single H trapped at an O vacancy in amorphous Sn–Zn–O with an Sn:Zn cation ratio of 2:1, mean over sites
functional: HSE06 (relaxed in HSE06)
remark: a learned potential made the glass; not checked against measurements; leaves out levels buried in the valence band, so may be too shallow; some of its traps are shallow in r2SCAN, and may ionise in a larger cell
filled Kohn-Sham defect level relative to the conduction band minimum, charge -1: -0.94 eV

H interstitial in amorphous In-W-O (In:W = 5:1), mean over sites
functional: DD-PBE0
remark: a learned potential made the glass; not checked against measurements; leaves out levels buried in the valence band, so may be too shallow
occupied Kohn-Sham defect eigenvalue with respect to the CBM at charge -1, OH group beside two trapped electrons: -2.12 eV